Computed values

V<sub>O3</sub> (threefold site) adjacent to Sc in HfO<sub>2</sub> with Δμ(O) = −3 eV
functional: r2SCAN (Freysoldt)
remark: Fermi level 2 eV below the conduction edge
defect formation energy: 2.12 eV